First-principles data

Crystal, Symmetry, Theory, Volume per atom [A^3/atom]
SrPbCl4, P4/mmm, PET-OMAD-S (machine-learned potential), 27.6